MnAcTlSe3 (No. 11) by r2SCAN+rVV10 → Tl 6s electron count per atom (filled states) 1.9, normalized first moment of the occupied Tl 6s projected density of states about the VBM -4.20 eV, Tl 6p electron count per atom (filled states) 0.9, Mn 3d electron count per atom (filled states) 5.4, normalized first moment of the occupied Mn 3d projected density of states about the VBM -2.79 eV, Ac 6d electron count per atom (filled states) 1.8
Au4Mg2LaCa (No. 123) by r²SCAN → imaginary part of the interband dielectric function at 0.5 eV 76, imaginary part of the interband dielectric function at 0.75 eV 46, imaginary part of the interband dielectric function at 1 eV 32, imaginary part of the interband dielectric function at 1.25 eV 14, imaginary part of the interband dielectric function at 1.5 eV 9.0, imaginary part of the interband dielectric function at 2 eV 6.4
Ca3Cu7Zn2 (R-3m) by r²SCAN → ΔEf -0.15 eV atom⁻¹
La2HBr3 (No. 12) by r2SCAN+rVV10 → CBM effective mass 1.50 mₑ